Simulation summary

formula & symmetry & system & theory & result \\
\hline
BiAlO3 & P4mm & Cd substituting for Al, 1 in 8 & r²SCAN & lattice constant a 3.645 Å; lattice constant c 4.635 Å; mean distance from the doped site to its 5 nearest neighbours 2.183 Å; change in volume per atom 4.264 % \\
alpha-elemental bismuth & - & substitutional Ag, on 1 of 32 sublattice sites & r²SCAN & lattice constant a 4.504 Å; lattice constant c 12.28 Å; mean distance from the doped site to its 6 nearest neighbours 3.186 Å; change in volume per atom -2.259 % \\
Sc2HfN3 & P-3m1 & - & r²SCAN & lattice constant a 3.186 Å; lattice constant c 7.806 Å \\
GaAlAs2 & P-3m1 & Si substituting for Ga, 1 in 9 & r²SCAN & lattice constant a 3.771 Å; lattice constant c 6.039 Å; mean distance from the doped site to its 6 nearest neighbours 2.632 Å; change in volume per atom -0.429 % \\
Pt6Ni5P & Immm & Pd on the Ni site (site 3 of 3), dopant: Pd, 10% & r²SCAN & lattice constant a 3.978 Å; lattice constant b 7.035 Å; lattice constant c 11.53 Å; mean distance from the doped site to its 12 nearest neighbours 2.739 Å; change in volume per atom 1.851 % \\
CaLaPd2P2 & C2/m & - & r²SCAN & lattice constant a 7.239 Å; lattice constant b 4.169 Å; lattice constant c 8.135 Å; density 6.138 g/cm³; mean distance to the nearest neighbour 2.649 Å; mean distance from Ca to its 12 nearest neighbours 3.136 Å \\
MgAgAs-type TiPtGe & - & Zr on the Pt site, on 1 of 8 sublattice sites & r²SCAN & lattice constant a 6.023 Å; mean distance from the doped site to its 8 nearest neighbours 2.709 Å; change in volume per atom 3.756 % \\
MgTiPdIn & P4mm & Cd substituting for In, 1 in 8 & r²SCAN & lattice constant a 3.102 Å; lattice constant c 7.523 Å; mean distance from the doped site to its 12 nearest neighbours 3.065 Å; change in volume per atom -0.403 % \\